| Formula | Symmetry | Case | Theory | Remark | Result |
|---|---|---|---|---|---|
| 4H-SiC | - | C-site F complexed with Si-site Ge, 4H polytype, charge 0, spin 1/2, on the hexagonal site of Si and the quasi-cubic site of C, about C1 symmetry, nucleus: C with 4 Si at 1.83 to 1.88 Å, 1.83 Å from the atom with the most spin | PBEsol on HSE06 geometries | - | ¹³C Fermi contact term a 23.6 MHz; ¹³C anisotropic hyperfine parameter b (A∥ = a + 2b) 2.25 MHz; net spin within the atom's Voronoi cell 0.033 electrons |
| C | Fd-3m | B on C's site next to O on C's site, charge 0, spin 1/2, about Cs symmetry, nucleus: C with 4 C at 1.53 to 1.55 Å, 2.32 Å from the atom with the most spin, mean of 2 alike | r2SCAN on HSE06 geometries | in a test radical the isotropic part was over 25% off the all-electron value | ¹³C Fermi contact term a 45.1 MHz; ¹³C anisotropic hyperfine parameter b (A∥ = a + 2b) 4.72 MHz |